Simulation summary

formula & functional & remark & reaction barrier referenced to the separately adsorbed reactants [eV] \\
\hline
elementary step cyclo[C(CHO)CHCHCHCH]* + O* -> cyclo[C(CO)CHCHCHCH]* + OH* on the Rh(100) surface & rev-vdW-DF2 & this method missed its lab check & 0.90 \\